Computed values

Ba6PN2 (C2/m), (010) surface, 8.2 Å film by TM (remark: doubtful: it includes the strain energy of another functional's geometry) => γ_surf 0.33 J m-2
(010)-oriented La3In2Ga2 surface (C2/m), 6.2 Å film by optB88-vdW (remark: doubtful: it includes the strain energy of another functional's geometry) => γ_surf 1.02 J m-2
(001)-oriented V5Al2 surface (C2/m), 19.9 Å film by r²SCAN-L (remark: doubtful: it includes the strain energy of another functional's geometry) => γ_surf 2.54 J m-2
Ti2RuRh (Fm-3m), (110) surface, 10.8 Å film by r2SCAN meta-GGA => nearest-neighbor distance averaged over all atoms 2.585 Å, distance between the top and bottom atomic planes of the slab 8.877 Å, shortest interatomic distance 2.470 Å
(100)-oriented Ti7Rh surface (Immm), 7.7 Å film by HISS => electronic density of states near the Fermi level (within about 0.2 eV) 0.588 states/eV per atom
BaMgSi (Pnma) by DFT (PBEsol) => cell parameter a 8.139 Å, b 4.761 Å, lattice parameter c 8.259 Å, ρ 3.937 g/cm3, nearest-neighbor distance averaged over all atoms 3.001 Å, shortest interatomic distance 2.838 Å [measured: BaMgSi (anti-PbFCl type, P4/nmm): density 3.76 g/cm³ (from cell volume, X-ray)]
Sc3SiTe2 (C2/m), (010) surface, 18.0 Å film by r2SCAN meta-GGA => electronic density of states near the Fermi level (within about 0.2 eV) 0.440 states/eV per atom
SnGe2Si3N8 (R-3m), P substituting for N (next to 1 Ge and 3 Si), 1 in 16 by GW (G₀W₀@HSE06) => calculated largest spacing between adjacent energy levels near the Fermi level 2.264 eV, calculated HOMO-LUMO energy gap ΔEHL 2.264 eV
Ag2Ga4As2SeS3 (C2) by PET-OMat-S (machine-learned potential) => transverse wave speed cT in a polycrystalline solid 2.273 km s⁻¹, Debye temperature ΘD from the average sound velocity 264.5 K
(110)-oriented MgIrCoAl surface (F-43m), 16.8 Å film by DFT (PBEsol) => electron work function 4.43 eV
Cs2CO3 (P2_1/c), neutral C vacancy, 24-atom cell by DD-r²SCANH => calculated largest spacing between adjacent energy levels near the Fermi level 5.872 eV, calculated HOMO-LUMO energy gap ΔEHL 5.872 eV
MgBeZn2Te4 (P3m1), (11-20) surface, 6.4 Å film by HSE06 hybrid DFT => γ_surf 0.25 J m-2